DFT results

Within r2SCAN+rVV10, CrPrCaO₄ [Cmc2₁] (remark: 4f moments left out) is found to have a total magnetic moment per atom of 0.00 μB/atom. Ni₆NbTe₂ [I4mm] was studied in r²SCAN, where its total magnetic moment per atom equals 0.00 μB/atom.